First-principles data

When MoO3 (α, orthorhombic) is measured, the band gap is 3.0 eV (bulk, approximate value).
Q: What does DFT-HSE06 give for molybdenum trioxide (P21/m)?
A: The computed bandgap is 0.00 eV.

Q: What does DFT-PBE give for LaNi2B2 (I4/mmm)?
A: The cell volume per atom is 13.6 A^3/atom.

Task: estimate the DFT-HSE06 result for Li3PS4 (I-42m).
Answer: computed smallest valence-to-conduction band separation at the same k-point 4.03 eV

As measured, CsVI3 (P63/mmc) has an ordered moment of 1.64 μB (CsNiCl3 type, for V, neutron diffraction).
Task: estimate the DFT-r2SCAN result for CsVI3 (P63/mmc).
Answer: site magnetic moment (max.) 2.63 Bohr magnetons, net magnetization 0.00 T and ferromagnetic stabilization energy relative to the lowest competing magnetic order -71 meV per magnetic atom

Task: estimate the DFT-PBE result for Nb5Ni4P4 (I4/m).
Answer: heat of formation -0.88 eV per atom

Q: What does r2SCAN+D3 give for LiCl·6H2O (R-3)?
A: The theoretical density is 1.55 g cm⁻³ and the energy relative to competing phases is 28 meV per atom.

When Nb2O5 (phase not stated) is measured, the formation enthalpy is -1940 kJ/mol, or -2.87 eV/atom (298 K).
Q: What does DFT-HSE06 give for B-Nb2O5 (C2/c)?
A: The heat of formation is -2.73 eV per atom.

Task: estimate the r2SCAN+U result for LiVSi2O6 (P21/c).
Answer: magnetic moment per atom 0.00 μ_B/atom

Task: estimate the DFT-r2SCAN result for YPd3S4 (Pm-3n).
Answer: heat of formation -1.05 eV per atom

Q: What does DFT-PBE give for Na4SiS4 (P-43m)?
A: The shear modulus is 12 GPa and the Young's modulus of elasticity is 31 GPa.

Task: estimate the r2SCAN+rVV10 result for Cs2CuAuBr6 (I4/mmm).
Answer: cell volume per atom 31.4 A^3/atom

Q: What does r2SCANh give for lithium metaarsenate (P-31m)?
A: The computed bandgap is 5.52 eV.

Q: What does DFT-HSE06 give for InGaTe5 (I-4)?
A: The computed smallest valence-to-conduction band separation at the same k-point is 1.54 eV.

Task: estimate the DFT-HSE06 result for ordered Rb0.5Li0.5PO3 (C2).
Answer: computed bandgap 7.32 eV

Q: What does DFT-r2SCAN give for ScZr3As4 (P4/mmm)?
A: The shear modulus is 66 GPa and the Young's modulus of elasticity is 167 GPa.

Q: What does r2SCAN+rVV10 give for YZnAsO (P4/nmm)?
A: The theoretical density is 6.00 g cm⁻³, the energy relative to competing phases is -39 meV per atom and the E_coh is 5.05 eV per atom.